| crystal | space group | method | remark | highest phonon wavenumber at q = 0 (without LO–TO splitting) [cm^-1] |
|---|---|---|---|---|
| tetragonal Zn₄PtY₅ | P4/mmm | DFT (PBEsol) | without LO-TO splitting | 183 |
| rhombohedral Pd₂LaMg | R-3m | DFT (PBEsol) | without LO-TO splitting | 288 |
| orthorhombic Lu₂S₂Te | Immm | PET-OMat-S (machine-learned potential) | without LO-TO splitting | 308 |
| NiAu4Ag | P4/mmm | EAM (force field) | without LO-TO splitting | 192 |
| orthorhombic VTiW₂O₈ | Imm2 | CHGNet 0.3.0 (machine-learned potential) | doubtful: it relaxed to a cell whose proportions differ from the given one's by over 8%; without LO-TO splitting | 579 |
| Fe4Pt3Pd2 | C2/m | EAM (force field) | without LO-TO splitting | 240 |
| SrAgCrTe3 | P21/m | PET-OMat-S (machine-learned potential) | without LO-TO splitting | 204 |
| LaPbSbO6 | P312 | DFT (PBEsol) | without LO-TO splitting | 635 |